DFT results

[r2SCAN] ScTiCu4Al2 (P4/mmm, no. 123): cell volume per atom = 13.9 Å³/atom
[r2SCAN+U+rVV10] KNaWCl6 (P-31c, no. 163): ΘCW = -0.17 K
[r2SCAN] Y2Pd2Al (Immm): imaginary part of the dielectric constant due to interband transitions at 0.5 eV = 62, imaginary part of the dielectric constant due to interband transitions at 0.75 eV = 38, imaginary part of the dielectric constant due to interband transitions at 1 eV = 38, imaginary part of the dielectric constant due to interband transitions at 1.25 eV = 28, imaginary part of the dielectric constant due to interband transitions at 1.5 eV = 21, imaginary part of the dielectric constant due to interband transitions at 2 eV = 11
[r2SCAN] Ba3Mg4Pd4 (Immm): zz component of the Mg electric-field-gradient tensor in its principal axis system = 0.40 ×10²¹ V/m², asymmetry parameter of the electric field gradient at Mg = 0.86, Mg quadrupolar coupling constant CQ (absolute value) = 1.91 MHz, highest pure quadrupole resonance frequency of magnesium = 0.516 MHz